| compound | case | functional | remark | result |
|---|---|---|---|---|
| amorphous In-Zn oxide (In:Zn = 1:3) | Zn atom (bonded to 4 O at 1.97 to 2.07 Å), defect-free, quenched sample 4 | HSE06 on r2SCAN geometries | such values missed their lab check; a learned potential made the glass | nuclear quadrupole coupling constant C_Q of ⁶⁷Zn 13.4 MHz |
| amorphous InGaZnO_x (In/Ga/Zn molar ratio 1/3/6) | Zn atom (bonded to 4 O; 2.23 Å from the defect) at an O vacancy (charge +2; the missing O was bonded to 1 In and 3 Zn; nearest metals Zn at 2.2 Å, In at 2.4 Å, Zn at 2.8 Å, Ga at 3.0 Å and Zn at 3.0 Å) | LAK on r2SCAN geometries | such values missed their lab check; a learned potential made the glass | nuclear quadrupole coupling constant C_Q of ⁶⁷Zn 16.8 MHz |
| amorphous InGaZnO<sub>4</sub> with a low mass density of 4.75 g cm⁻³ | Zn atom (bonded to 4 O at 1.92 to 2.04 Å), defect-free, melt-quenched sample 4 | r²SCAN | such values missed their lab check; a learned potential made the glass | nuclear quadrupole coupling constant C_Q of ⁶⁷Zn 28.2 MHz; EFG tensor asymmetry 0.47 |
| non-crystalline Ga-Zn oxide of metal composition Ga:Zn = 1:5 | Zn atom (bonded to 4 O; 2.74 Å from the defect) at an O vacancy (charge +2; the missing O was bonded to 1 Ga and 2 Zn; nearest metals Zn at 2.3 Å, Zn at 2.6 Å, Zn at 2.7 Å, Zn at 2.7 Å and Ga at 3.1 Å) | HSE06 on r2SCAN geometries | such values missed their lab check; a learned potential made the glass; includes a lasting rearrangement of the glass | nuclear quadrupole coupling constant C_Q of ⁶⁷Zn 16.8 MHz |